First-principles data

formula, functional, remark, result
amorphous Ge50Se25Te25, r2SCAN+rVV10, a learned potential made the glass, specific heat capacity in the harmonic approximation at 100 K 0.211 J/g·K; specific heat capacity in the harmonic approximation at 150 K 0.245 J/g·K; specific heat capacity in the harmonic approximation at 200 K 0.260 J/g·K; specific heat capacity in the harmonic approximation at 250 K 0.268 J/g·K; specific heat capacity in the harmonic approximation at 300 K 0.272 J/g·K; specific heat capacity in the harmonic approximation at 400 K 0.277 J/g·K
a-Sb35Se30As20Sn15, r2SCAN+rVV10, a learned potential made the glass, specific heat capacity in the harmonic approximation at 500 K 0.249 J/g·K; specific heat capacity in the harmonic approximation at 600 K 0.250 J/g·K
a-Ga0.5In0.43Zn0.07O1.465, r2SCAN+rVV10, a learned potential made the glass, specific heat capacity in the harmonic approximation at 500 K 0.492 J/g·K; specific heat capacity in the harmonic approximation at 600 K 0.508 J/g·K
amorphous Zn50Hf25Mg25 oxide, r2SCAN+rVV10, a learned potential made the glass, specific heat capacity in the harmonic approximation at 500 K 0.492 J/g·K; specific heat capacity in the harmonic approximation at 600 K 0.506 J/g·K